DFT (r2SCAN) predicts that MnInAl2 [I4/mcm] has a mass per unit volume of 5.21 g/cm³, an energy relative to competing phases of 299 meV per atom, a cohesive energy of the solid of 3.10 eV atom⁻¹ and a density of states at the Fermi level of 0.43 per eV per atom.

r²SCAN+rVV10 predicts that FeSc2TaS6 [P-31m] has a mass per unit volume of 4.46 g/cm³, an energy relative to competing phases of 124 meV per atom and a cohesive energy of the solid of 5.48 eV atom⁻¹.

DFT (r2SCAN) predicts that Sr6CoRuSi [P-1] has a mass per unit volume of 3.45 g/cm³, a cohesive energy of the solid of 2.98 eV atom⁻¹ and a density of states at the Fermi level of 0.63 per eV per atom.

DFT (r2SCAN) predicts that TaFe6P4 [P-6m2] has a mass per unit volume of 8.30 g/cm³, an energy relative to competing phases of 88 meV per atom, a cohesive energy of the solid of 4.87 eV atom⁻¹ and a density of states at the Fermi level of 0.54 per eV per atom.

DFT (r2SCAN) predicts that Sc2Fe3Co [P4332] has a mass per unit volume of 6.05 g/cm³, an energy relative to competing phases of -18 meV per atom, a cohesive energy of the solid of 4.71 eV atom⁻¹ and a density of states at the Fermi level of 0.35 per eV per atom.

r²SCAN+rVV10 gives MgZnBeS3 [Cc] a mass per unit volume of 2.92 g/cm³, an energy relative to competing phases of 42 meV per atom and a cohesive energy of the solid of 4.03 eV atom⁻¹.

DFT (r2SCAN) predicts that MgV2TcO6 [R3] has a mass per unit volume of 5.20 g/cm³, a cohesive energy of the solid of 5.85 eV atom⁻¹ and a density of states at the Fermi level of 0.15 per eV per atom.

r²SCAN+rVV10 predicts that Mg3BiAs2P [C2/m] has a mass per unit volume of 4.57 g/cm³, an energy relative to competing phases of 158 meV per atom and a cohesive energy of the solid of 2.95 eV atom⁻¹.